DFT results

DFT (PBE) predicts that tetragonal NbO6RuSr2 (space group I4/m, #87) has a magnetic moment of 0.09 μB per atom.